Calculated properties

Compound	Symmetry	Case	Functional	Remark	Result
zinc-blende InP	F-43m	interstitial Pt, neutral, 1e20 defects/cm³	r²SCAN + T-matrix and Boltzmann transport	this method missed its lab check; rough, as an atom is too loosely held to be harmonic	lattice thermal conductivity κL at 200 K 13.9 W m⁻¹ K⁻¹; lattice thermal conductivity κL at 400 K 9.53 W m⁻¹ K⁻¹; lattice thermal conductivity κL at 600 K 7.40 W m⁻¹ K⁻¹
clean (10-10)-oriented GaN surface	-	Si atom (in Cl2HSi; bonded to H and 2 Cl, and to N of the surface) of reacted SiHCl3 (split into Cl2HSi (on Ga and N) and Cl (on Ga)), coverage 1.01 per nm²	r²SCAN ΔSCF on r²SCAN+rVV10 geometries	its lab check passed, but had no case like this; other products may be lower	EB(Si 2p3/2) (adsorbate-free surface E_vac = 0, calibrated to one experimental line) 107.52 eV
H/Si(111) at 1 ML coverage (one H atop each surface Si)	-	band of the antisymmetric Si-C stretch of CH3 bonded to Si (mixed with the rock of CH3 bonded to Si; 2 modes per cell) at the reacting site after the step Si-H* + SiMe3(NMe2) → Si-SiMe3* + HNMe2, 1.2 nm² cell	rev-vdW-DF2	not checked against measurements; the product may have lower forms	per-cell infrared absorption intensity for light polarized normal to the surface 0.0 km/mol
anatase titania	I41/amd	zinc-for-titanium substitution (Zn_Ti), net spin 2 μB at charge +2 and 1 μB at charge +1	DD-r²SCAN	the same atoms are lower as another defect; from an extrapolated curve; such barriers missed their lab check, and real ones can be far lower	Eb,n (classical, CC diagram, q = +2 before capture) 0.52 eV; non-radiative electron-capture barrier by Marcus theory, starting from charge state +2 0.61 eV
β-silicon nitride	P63/m	phosphorus–titanium complex (P_Si–Ti_Si), charge -2, spin 1/2, about C1 symmetry, nucleus: Si with 4 N at 1.67 to 1.77 Å, 2.96 Å from the atom with the most spin	HSE06 hybrid DFT	the isotropic part lacks core polarization	A_iso(²⁹Si) -21.4 MHz; anisotropic ²⁹Si hyperfine constant b (A∥ = a + 2b) -0.88 MHz
cubic yttria	Ia-3	zinc-for-yttrium substitution (Zn_Y), on the Y site with 6 O neighbours at a mean 2.28 Å, net spin 2 μB at charge +1 and 1 μB at charge 0	DD-r²SCAN	the same atoms are lower as another defect; such values missed their lab check	PL FWHM (0 K, electron capture, initial charge +1) 0.55 eV
gas-phase abstraction TaH3Cp2 + F → TaH2Cp2 + HF	-	-	ωB97X-D3(BJ)	-	bond length r(Ta–H) (reactant 1, reacting bond) 1.77 Å; MBO(Ta–H) for the reacting bond in the first reactant 0.92; Hirshfeld partial charge on the Ta atom of the first reactant 0.25 e
gaseous CoCp(CO)(N2)	-	name: carbonyl(cyclopentadienyl)(dinitrogen)cobalt	binary-encounter-Bethe (BEB) theory on G0W0 levels//ωB97X-D3(BJ)	not checked against measurements; a ground state's spin is unsure	maximum total electron ionization cross section σ_max 22.0 Å²; electron energy at the peak of the ionisation cross section 87 eV
amorphous Al2O3 capped with amorphous ZrO2	-	O atom (bonded to 3 Zr at 2.02 to 2.15 Å; 2.8 Å from the defect's centre; 4.3 Å into the amorphous ZrO2 from the interface) at an O vacancy (charge +2; 5.6 Å into the amorphous ZrO2 from the interface) in a stack	r²SCAN ΔSCF on HSE06 geometries	atoms' shifts narrowly missed their lab check; one small model of the interface; includes a wider rearrangement of the stack	O 1s CLS vs. the same atom with the defect absent 0.42 eV
single Hf adatom at a close-packed step on the Mo(110) surface	-	-	RPBE	the same calculation in r2SCAN+rVV10 missed its lab check on metal adatoms	adatom binding energy at the foot of the step, relative to the free atom (negative if bound) -6.403 eV
polar orthorhombic (Pca21) HfO2 with Y on 6.25% of the cation sites and compensating vacancies on 1.56% of the O sites	-	clamped to the polar phase's (001) plane at +2% biaxial strain, in its own lowest orientation, one quasi-random Hf30Y2O63 cell	HSE06 on r²SCAN+rVV10 geometries	not checked against measurements	highest occupied level relative to that of the polar Pca2_1 film, aligned at the anions -0.02 eV; conduction band minimum relative to that of the polar Pca21 film (aligned at the anions) 0.04 eV
product complex of the gas-phase ligand exchange Pt(MeCp)(CH3)3 + SiH(CH3)3 → PtH(MeCp)(CH3)2 + Si(CH3)4	-	singlet	PBE0-D3(BJ)//ωB97X-D3(BJ)	not checked against measurements	H − H(separated reactants) at 298 K -76.8 kJ/mol
SiF3–OSiH3 + H2O (aqueous Si–O cleavage assisted by HF, SiO2 cluster model)	-	3 further explicit waters, etchant at 1 mol/L, an alternative to the lowest path found, associative path	r²SCAN-D4/SMD//B3LYP-D4	this method missed its lab check	ΔG‡ at 25 °C (maximum rise in G from the reactants or any prior minimum) 42.4 kJ/mol
reaction Ru(hfac)2(CO)2* → Ru(CF3C(O)CC(CF3)O)(hfac)(CO)2* + H* on Ru(0001) precovered with 12.6 Si per nm²	-	1.59 nm² cell, hfac: hexafluoroacetylacetonate	rev-vdW-DF2	this method missed its lab check on clean surfaces' barriers; the layer has a lower arrangement that the search missed; the layer rearranges into a lower form than its reference; the search may have missed a lower arrangement of the layer; the clean surface was searched harder than the layer	change in apparent activation energy relative to the clean surface, both measured from the gas phase 1.56 eV
hydroxylated α-cristobalite SiO2(101) (single silanols, 4.9 OH/nm²)	-	band of the antisymmetric deformation of CH3 bonded to Si (6 modes per cell) at the reacting site before the step O-SiMe3* + SiH(NMe2)3 → O-SiH(NMe2)2* + SiMe3(NMe2) (earlier: SiMe3(NMe2) binds at O-H and loses NMe2 as HNMe2), 1.6 nm² cell	DFT (PBEsol)	such values missed their lab check in r2SCAN+rVV10	intensity-weighted band center in the harmonic approximation 1388 cm-1
amorphous InGaZnO4	-	O atom (bonded to 3 In and 1 Zn; 3.88 Å from the defect) at an O vacancy holding one H (charge -1; as H on metal; the missing O was bonded to 2 In and 2 Zn; nearest metals Zn at 1.8 Å, Zn at 2.0 Å, In at 2.1 Å, In at 2.6 Å and Zn at 3.8 Å)	HSE06 on r²SCAN geometries	such values missed their lab check; a learned potential made the glass; it may ionize in a larger cell; metals trap two of the electrons, and in HSE06 such forms are almost never as stable as charge +1	electric quadrupole coupling constant C_Q of the O-17 nucleus -2.39 MHz
barium and niobium co-doped o-HfO2 (Pbcn), dopant contents 3.12% Ba and 6.25% Nb of cation sites	-	stress-free, one quasi-random Hf29Nb2BaO64 cell	r²SCAN+rVV10	-	effective coordination number (ECN) of O 2.8; average bond length lav of O 2.076 Å
Gd- and F-doped o-HfO2 (Pca2₁), Gd on 12.5% of cation sites and F on 6.25% of anion sites	-	stress-free, one quasi-random Hf28Gd4O60F4 cell	r²SCAN+rVV10	-	volume per cation site 34.17 Å³; mean polar shift of the anions from ideal fluorite positions 0.279 Å
a-InGaZnO (In:Ga:Zn = 1:4:1)	-	O atom (bonded to 3 Ga; 3.67 Å from the defect) at an O vacancy holding one H (charge +1; as H on metal; the missing O was bonded to 1 In, 1 Ga and 2 Zn; nearest metals Zn at 1.9 Å, Zn at 1.9 Å, In at 2.2 Å, Ga at 2.5 Å and Ga at 3.6 Å)	HSE06 on r²SCAN geometries	such values missed their lab check; a learned potential made the glass	electric quadrupole coupling constant C_Q of the O-17 nucleus 5.90 MHz
gaseous TaFCl2	-	name: dichlorofluorotantalum	binary-encounter-Bethe (BEB) theory on G0W0 levels//ωB97X-D3(BJ)	not checked against measurements; a ground state's spin is unsure; spin-contaminated	electron-impact TICS at 50 eV 12.1 Å²; electron-impact TICS at 70 eV 12.7 Å²; electron-impact TICS at 100 eV 12.3 Å²; electron-impact TICS at 200 eV 9.78 Å²; electron-impact TICS at 500 eV 5.77 Å²; electron-impact TICS at 1000 eV 3.51 Å²
Si-O bond cleavage of SiF2-O in ring SiF2O(SiH2O) (strained-SiO2 cluster model) by H2O with H3PO4 assistance, in aqueous solution	-	3 further explicit waters, etchant at 1 mol/L, associative path	PBE0-D3(BJ)/SMD//B3LYP-D4	this method missed its lab check; the change with temperature is unreliable; rough, as its top isn't a saddle	log10 of the Eyring rate constant per bond (s⁻¹) at 80 °C and 1 M etchant 7.6; log10 of the Eyring rate constant per bond (s⁻¹) at 160 °C and 1 M etchant 6.9
O-vacancy defect close to the HfO2-on-GaAs(001) interface (GaAs termination: Ga)	-	0.4 Å into the amorphous HfO2 from interface 2, the lower cation-terminated (001) face of GaAs against HfO2, at a site bonded to 2 Ga + 1 Hf	HSE06 hybrid DFT	one site in one model; this method missed its lab check	isotropic Ga-69 hyperfine coupling constant of the atom with the largest spin density, charge state +1 541.4 MHz
bare β-Ga2O3(010)	-	Si atom (in H5Si2; bonded to 3 H and Si) of reacted Si2H6 (split into H5Si2 (on O) and H (on Ga)), coverage 0.73 per nm²	PBEsol ΔSCF on r²SCAN+rVV10 geometries	not checked against measurements; the surface is metastable, as it has a lower form; other products may be lower	Si 2p3/2 core-level shift (CLS) from the line of Si with bonds to 3 H and to Si in gas-phase Si2H6 0.13 eV
gas-phase dissociation LaCl3(NMe3)⁺ (in loosely held pieces) → LaCl3 + NMe3⁺	-	-	ωB97M-V//ωB97X-D3(BJ)	not checked against measurements	ΔE of dissociation at 0 K 0.67 eV
N on O's site near the interface of amorphous HfO2 on amorphous InGaZn4O7	-	0.2 Å into the amorphous InGaZn4O7 from interface 2, at a site bonded to 2 Hf + 1 Zn	HSE06 hybrid DFT	one site in one model; one charge is only metastable; the glass itself may hold the carrier; this method missed its lab check	trap energy ET − EV for the 0/-1 transition, with respect to the a-HfO2 valence band 2.68 eV; depth of the (0/-1) defect level below the conduction band edge of amorphous HfO2 2.88 eV
gaseous Zr(OMe)3	-	name: trimethoxozirconium	G0W0@ωB97X-D3(BJ)//ωB97X-D3(BJ)	not checked against measurements	binding energy of occupied level 7, counted from the highest, with levels of like energy grouped 15.4 eV; binding energy of occupied level 8, counted from the highest, with levels of like energy grouped 21.7 eV; binding energy of occupied level 9, counted from the highest, with levels of like energy grouped 29.8 eV; binding energy of occupied level 10, counted from the highest, with levels of like energy grouped 35.6 eV; binding energy of occupied level 11, counted from the highest, with levels of like energy grouped 36.8 eV
Ag atom inserted into amorphous Zn2SiO4	-	Fermi level at mid-gap	DD-PBE0 on r²SCAN geometries	not checked against measurements; a learned potential made the glass	most stable charge state 1 e
AlN(10-10), with one OH on each top Al and one H on each top N	-	band of the rock of CH3 bonded to N (mixed with the antisymmetric N-C stretch of CH3 bonded to N; the 3rd highest in wavenumber of 3 such; 6 modes per cell) at the reacting site after the step O-H* + Hf(NMe2)4 → O-Hf(NMe2)3* + HNMe2, 0.9 nm² cell	rev-vdW-DF2	the product may have lower forms	intensity-weighted band center in the harmonic approximation 1051 cm-1
aqueous conversion of [Hf(H3SiO4)2(H2O)6]²⁺ (dodecahedral, singlet, ligand bound by 2 O, protonated at O ×6) to [Hf(H3SiO4)2(H2O)5]²⁺ (pentagonal bipyramidal, singlet, ligand bound by 2 O, protonated at O ×6)	-	balanced by liquid water; ligand, in any protonation state: silicate	ωB97M-V/SMD//B3LYP-D4 with 12 explicit outer waters and a learned potential's vibrations	not checked against measurements; unsure by about 10 kJ/mol	ΔG°(25 °C) 32.0 kJ/mol
the reactant complex of the gas-phase ligand exchange Al(C2H5)F2 + Zn(C2H5)2 → Al(C2H5)2F + Zn(C2H5)F	-	singlet	PBE0-D3(BJ)//ωB97X-D3(BJ)	not checked against measurements	H − H(separated reactants) at 298 K -70.4 kJ/mol
isolated P adatom on single-layer hexagonal BN	-	-	r²SCAN+rVV10	not checked against measurements; functionals disagree on its spin	adatom adsorption energy E_ads (gas-phase atom as zero, negative if bound) -0.134 eV
oxygen vacancy with an added chlorine atom near the interface of orthorhombic HfO2(100) deposited on amorphous SiO2	-	0.3 Å into the orthorhombic HfO2 from interface 1	r2SCAN meta-GGA	one site in one model; includes a wider rearrangement of the stack; not checked against measurements	binding energy of Cl relative to a free Cl atom (positive if bound), charge state +2 before and after binding 0.42 eV; binding energy of Cl relative to a free Cl atom (positive if bound), charge state +1 before and after binding 4.03 eV; binding energy of Cl relative to a free Cl atom (positive if bound), charge state 0 before and after binding 1.97 eV; binding energy of Cl relative to a free Cl atom (positive if bound), charge state -1 before and after binding 3.33 eV; binding energy (positive if bound) relative to a free Cl atom (Fermi level at mid-gap of orthorhombic HfO2) 2.75 eV; binding energy (positive if bound) relative to a free Cl atom (Fermi level at the CBM of orthorhombic HfO2) 2.78 eV